ordered Sc₀.₅In₀.₅N (space group Pmn2₁, orthorhombic); DFT (PBEsol); directionally averaged hole effective mass (harmonic mean): 1.094 m0; polycrystalline shear modulus in the Voigt-Reuss-Hill approximation: 45.95 GPa; Young's modulus E in the Hill approximation: 124.4 GPa; νH: 0.353; longitudinal wave speed cL in a polycrystal: 6.201 km/s
NaAlSnTe2Se2 (space group C2); MS1 (remark: doubtful); directionally averaged hole effective mass (harmonic mean): 1.567 m0
PdTeO₃ (space group P2₁/m, monoclinic); mBJ; directionally averaged hole effective mass (harmonic mean): 1.752 m0
HfZrSn2S8 (space group I-4m2); GAM (remark: doubtful); directionally averaged hole effective mass (harmonic mean): 2.379 m0
NaAg₃Sr₂S₄ (space group Cm, monoclinic); DFT (PBEsol); directionally averaged hole effective mass (harmonic mean): 0.429 m0; polycrystalline shear modulus in the Voigt-Reuss-Hill approximation: 27.01 GPa; Young's modulus E in the Hill approximation: 70.06 GPa; highest zone-center phonon frequency of the computed cell: 280.0 cm^-1; νH: 0.297; longitudinal wave speed cL in a polycrystal: 4.345 km/s
BaPdO₃ (space group P6₃/mmc, hexagonal); DFT (PBEsol); directionally averaged hole effective mass (harmonic mean): 2.911 m0; energy difference ΔE with respect to the P63mc phase: 15.27 meV atom⁻¹
Cs2Rb2AuI2Cl (space group P2/m); DFT (PBEsol) (remark: doubtful: two programs disagree under PBEsol); directionally averaged hole effective mass (harmonic mean): 1.149 m0
ordered Sr₀.₅Ca₀.₅WO₄ (space group I4̄, tetragonal); SCAN+rVV10 (remark: doubtful); directionally averaged hole effective mass (harmonic mean): 2.257 m0
SrTl₂O₂ (space group R3̄m, rhombohedral); OFR2 (remark: doubtful); directionally averaged hole effective mass (harmonic mean): 0.685 m0
LaAgTe₂ (space group P2₁2₁2₁, orthorhombic); N12; directionally averaged hole effective mass (harmonic mean): 0.596 m0
Sn2Ta3SbO12 (space group P1); DFT (r2SCAN); directionally averaged hole effective mass (harmonic mean): 1.370 m0; highest zone-center phonon frequency of the computed cell: 916.3 cm^-1; mixing energy relative to SnSb₂O₆ and SnTa₂O₆ in the C2/c structure: -11.95 meV atom⁻¹
Ba₂CaC₃N₆ (space group C2/m, monoclinic); DFT (PBEsol); directionally averaged hole effective mass (harmonic mean): 1.014 m0; highest zone-center phonon frequency of the computed cell: 2032 cm^-1; mixing energy relative to CaCN₂ and BaCN₂ in the R3̄m structure: 9.319 meV atom⁻¹
Sr₂BiSbO₆ (space group R3̄, rhombohedral); DFT (PBEsol); directionally averaged hole effective mass (harmonic mean): 1.187 m0; polycrystalline shear modulus in the Voigt-Reuss-Hill approximation: 41.67 GPa; Young's modulus E in the Hill approximation: 112.5 GPa; elastic stiffness constant C11: 220.1 GPa; elastic stiffness constant C12: 108.5 GPa; elastic stiffness constant C13: 75.64 GPa
Sr₂ZnO₂Cl₂ (space group I4/mmm, tetragonal); r²SCAN+rVV10; directionally averaged hole effective mass (harmonic mean): 0.721 m0
CsHI₂ (space group I4/mcm, tetragonal); DFT (PBEsol); directionally averaged hole effective mass (harmonic mean): 0.821 m0; polycrystalline shear modulus in the Voigt-Reuss-Hill approximation: 4.33 GPa; Young's modulus E in the Hill approximation: 11.22 GPa; elastic stiffness constant C11: 15.27 GPa; elastic stiffness constant C12: 8.21 GPa
LiAg₂BiCl₆ (space group R3, rhombohedral); r²SCAN+D4 (remark: doubtful); directionally averaged hole effective mass (harmonic mean): 2.303 m0
LaHfNbO₆ (space group P3̄1c, trigonal); DFT (r2SCAN); directionally averaged hole effective mass (harmonic mean): 1.898 m0
MgP₂O₆ (space group C2/m, monoclinic); DFT-LDA; directionally averaged hole effective mass (harmonic mean): 2.061 m0
ScZnPO (space group P4/nmm, tetragonal); LAK; directionally averaged hole effective mass (harmonic mean): 0.446 m0
Li₂N₃Br (space group P4/mbm, tetragonal); optB88-vdW (remark: doubtful); directionally averaged hole effective mass (harmonic mean): 0.949 m0
ScTlGeBr₆ (space group P312, trigonal); DFT-LDA; directionally averaged hole effective mass (harmonic mean): 1.743 m0
Ca₃CdO₄ (space group Pm3̄m, cubic); hybrid DFT (HSE06); directionally averaged hole effective mass (harmonic mean): 0.798 m0
InGaScP3 (space group P63mc); DFT (PBEsol); directionally averaged hole effective mass (harmonic mean): 0.351 m0; polycrystalline shear modulus in the Voigt-Reuss-Hill approximation: 18.55 GPa; Young's modulus E in the Hill approximation: 51.11 GPa; elastic stiffness constant C11: 104.1 GPa; elastic stiffness constant C12: 50.06 GPa
ScAlO₃ (space group R3c, rhombohedral); r²SCAN+D3(BJ); directionally averaged hole effective mass (harmonic mean): 1.128 m0; highest zone-center phonon frequency of the computed cell: 730.8 cm^-1
Ra3SrTe4 (space group Cmmm); mBJ; directionally averaged hole effective mass (harmonic mean): 0.505 m0
ordered Cd₀.₅Zn₀.₅SiP₂ (space group I4̄, tetragonal); r²SCAN+D3(BJ); directionally averaged hole effective mass (harmonic mean): 0.357 m0
ordered Zn₀.₅Cd₀.₅SiAs₂ (space group I4̄, tetragonal); HLE16; directionally averaged hole effective mass (harmonic mean): 0.206 m0
MgGa₂Se₄ (space group P4̄2m, tetragonal); HISS (remark: doubtful); directionally averaged hole effective mass (harmonic mean): 0.733 m0
YSc₂Ga₃N₆ (space group P3̄m1, trigonal); rMS-RPBEl; directionally averaged hole effective mass (harmonic mean): 0.503 m0
KNaS (space group P6₃/mmc, hexagonal); DFT (r2SCAN); directionally averaged hole effective mass (harmonic mean): 0.832 m0
Pb7S2Se2Te3 (space group C2/m); DFT (PBEsol) (remark: doubtful: the gap is so narrow that the bands may be inverted); directionally averaged hole effective mass (harmonic mean): 0.101 m0
ScSbSe3 (space group P21/m); optB86b-vdW; directionally averaged hole effective mass (harmonic mean): 0.604 m0